r2SCAN, harmonic gives LuScRh2 intermetallic [Fm-3m] a frequency of the lowest-lying optic mode at the Brillouin-zone centre (r²SCAN, imaginary taken as negative) of 145 cm^-1, a highest zone-centre mode frequency from r²SCAN, neglecting LO–TO splitting of 223 cm^-1, a lowest wavenumber of the cell-doubling phonons calculated with r2SCAN (negative if imaginary) of 82 cm^-1, a phonon ω_min (r2SCAN, negative if imaginary, else 0) of 0 cm^-1, an ω_max (r2SCAN) of 255 cm^-1 and a ⟨ωph⟩ (r2SCAN) of 147 cm^-1.
r2SCAN+rVV10, harmonic predicts that ScGeS3 [R-3] has a frequency of the lowest-lying optic mode at the Brillouin-zone centre (r²SCAN, imaginary taken as negative) of 105 cm^-1, a highest zone-centre mode frequency from r²SCAN, neglecting LO–TO splitting of 385 cm^-1, a lowest wavenumber of the cell-doubling phonons calculated with r2SCAN (negative if imaginary) of 30 cm^-1, a phonon ω_min (r2SCAN, negative if imaginary, else 0) of 0 cm^-1, an ω_max (r2SCAN) of 414 cm^-1 and a ⟨ωph⟩ (r2SCAN) of 230 cm^-1.
r2SCAN, harmonic predicts that lithium yttrium zinc nitride (LiYZnN2) [P3m1] (element: Zn) has a frequency of the lowest-lying optic mode at the Brillouin-zone centre (r²SCAN, imaginary taken as negative) of 144 cm^-1, a highest zone-centre mode frequency from r²SCAN, neglecting LO–TO splitting of 594 cm^-1, a lowest wavenumber of the cell-doubling phonons calculated with r2SCAN (negative if imaginary) of 103 cm^-1, a phonon ω_min (r2SCAN, negative if imaginary, else 0) of 0 cm^-1, an ω_max (r2SCAN) of 667 cm^-1 and a ⟨ωph⟩ (r2SCAN) of 343 cm^-1.
r2SCAN, harmonic predicts that rhombohedral lanthanum gallate has a frequency of the lowest-lying optic mode at the Brillouin-zone centre (r²SCAN, imaginary taken as negative) of 37 cm^-1, a highest zone-centre mode frequency from r²SCAN, neglecting LO–TO splitting of 719 cm^-1, a lowest wavenumber of the cell-doubling phonons calculated with r2SCAN (negative if imaginary) of 65 cm^-1, a phonon ω_min (r2SCAN, negative if imaginary, else 0) of 0 cm^-1, an ω_max (r2SCAN) of 719 cm^-1 and a ⟨ωph⟩ (r2SCAN) of 313 cm^-1.
r2SCAN, harmonic predicts that BaBiBr [P4/nmm] has a frequency of the lowest-lying optic mode at the Brillouin-zone centre (r²SCAN, imaginary taken as negative) of -69 cm^-1, a highest zone-centre mode frequency from r²SCAN, neglecting LO–TO splitting of 110 cm^-1, a lowest wavenumber of the cell-doubling phonons calculated with r2SCAN (negative if imaginary) of -69 cm^-1, a phonon ω_min (r2SCAN, negative if imaginary, else 0) of -69 cm^-1 and an ω_max (r2SCAN) of 122 cm^-1.
harmonic phonons (r2SCAN, with PBEsol's Born charges) predicts that Cu2OF2 [C2/c] has a frequency of the lowest-lying optic mode at the Brillouin-zone centre (r²SCAN, imaginary taken as negative) of 75 cm^-1, a highest zone-centre mode frequency from r²SCAN, neglecting LO–TO splitting of 660 cm^-1, a lowest wavenumber of the cell-doubling phonons calculated with r2SCAN (negative if imaginary) of 52 cm^-1, a phonon ω_min (r2SCAN, negative if imaginary, else 0) of 0 cm^-1, an ω_max (r2SCAN) of 664 cm^-1 and a ⟨ωph⟩ (r2SCAN) of 294 cm^-1.
r2SCAN, harmonic predicts that lithium calcium magnesium fluoride (Li8Ca3MgF16) [P4/nmm] has a frequency of the lowest-lying optic mode at the Brillouin-zone centre (r²SCAN, imaginary taken as negative) of 33 cm^-1, a highest zone-centre mode frequency from r²SCAN, neglecting LO–TO splitting of 623 cm^-1, a lowest wavenumber of the cell-doubling phonons calculated with r2SCAN (negative if imaginary) of 18 cm^-1, a phonon ω_min (r2SCAN, negative if imaginary, else 0) of 0 cm^-1, an ω_max (r2SCAN) of 655 cm^-1 and a ⟨ωph⟩ (r2SCAN) of 308 cm^-1.
r2SCAN, harmonic gives Ba2Pb intermetallic [Pnma] (element: Ba) a frequency of the lowest-lying optic mode at the Brillouin-zone centre (r²SCAN, imaginary taken as negative) of 30 cm^-1, a highest zone-centre mode frequency from r²SCAN, neglecting LO–TO splitting of 99 cm^-1, a lowest wavenumber of the cell-doubling phonons calculated with r2SCAN (negative if imaginary) of 19 cm^-1, a phonon ω_min (r2SCAN, negative if imaginary, else 0) of 0 cm^-1, an ω_max (r2SCAN) of 102 cm^-1 and a ⟨ωph⟩ (r2SCAN) of 63 cm^-1.
r2SCAN, harmonic predicts that Ca4AuIn3 intermetallic [Im-3m] has a frequency of the lowest-lying optic mode at the Brillouin-zone centre (r²SCAN, imaginary taken as negative) of -33 cm^-1, a highest zone-centre mode frequency from r²SCAN, neglecting LO–TO splitting of 209 cm^-1, a lowest wavenumber of the cell-doubling phonons calculated with r2SCAN (negative if imaginary) of 22 cm^-1, a phonon ω_min (r2SCAN, negative if imaginary, else 0) of -33 cm^-1 and an ω_max (r2SCAN) of 209 cm^-1.
r2SCAN+rVV10, harmonic gives NaSn2(AsO4)3 [R-3] (element: Sn) a frequency of the lowest-lying optic mode at the Brillouin-zone centre (r²SCAN, imaginary taken as negative) of 49 cm^-1, a highest zone-centre mode frequency from r²SCAN, neglecting LO–TO splitting of 998 cm^-1, a lowest wavenumber of the cell-doubling phonons calculated with r2SCAN (negative if imaginary) of 33 cm^-1, a phonon ω_min (r2SCAN, negative if imaginary, else 0) of 0 cm^-1, an ω_max (r2SCAN) of 1021 cm^-1 and a ⟨ωph⟩ (r2SCAN) of 399 cm^-1.
r2SCAN, harmonic predicts that CsBaBi intermetallic [Pnma] (element: Ba) has a frequency of the lowest-lying optic mode at the Brillouin-zone centre (r²SCAN, imaginary taken as negative) of 29 cm^-1, a highest zone-centre mode frequency from r²SCAN, neglecting LO–TO splitting of 95 cm^-1, a lowest wavenumber of the cell-doubling phonons calculated with r2SCAN (negative if imaginary) of 18 cm^-1, a phonon ω_min (r2SCAN, negative if imaginary, else 0) of 0 cm^-1, an ω_max (r2SCAN) of 104 cm^-1 and a ⟨ωph⟩ (r2SCAN) of 57 cm^-1.
r2SCAN+rVV10, harmonic predicts that BaSb2 [P21/m] has a frequency of the lowest-lying optic mode at the Brillouin-zone centre (r²SCAN, imaginary taken as negative) of 45 cm^-1, a highest zone-centre mode frequency from r²SCAN, neglecting LO–TO splitting of 166 cm^-1, a lowest wavenumber of the cell-doubling phonons calculated with r2SCAN (negative if imaginary) of 7 cm^-1, a phonon ω_min (r2SCAN, negative if imaginary, else 0) of 0 cm^-1, an ω_max (r2SCAN) of 170 cm^-1 and a ⟨ωph⟩ (r2SCAN) of 93 cm^-1.